Simulation summary

The reaction Si-O + CH3OH → Si-OCH3 + H-O of one molecule with one Si-O bond in SiO2 glass (at one 1.61 Å bond picked as typical, with the attacked Si bonded to 4 O, and the leaving O to 2 Si at an angle of 158° to the bond) was studied in r2SCAN+rVV10 (remark: a learned potential made the glass; rough, as the saddle's unstable mode wasn't resolved), where its zero-point correction to the transition-state energy (relative to the free gas and the empty glass) equals 0.05 eV.
Within r2SCAN+rVV10, the reaction P=O + H2O → P(OH)-OH of one molecule with one P=O bond in B/P co-doped amorphous silica (3 B and 2 P per 14 Si, Si28B6P4O75 supercell) (at one 1.45 Å bond picked for a low transition state, with the attacked P bonded to 4 O, and the double bond's O to 1 P) (remark: the glass is a bond-switching model; other bonds change too; the highest of 2 saddles; rough, as the saddle's unstable mode wasn't resolved; a higher saddle may lie on the way) is found to have a zero-point correction to the transition-state energy (relative to the free gas and the empty glass) of 0.13 eV.